DFT results

K2S3 (Cmc21), (100) surface, 14.3 Å film
functional: PET-OMAD-S (machine-learned potential)
surface energy σ: 0.3 J m-2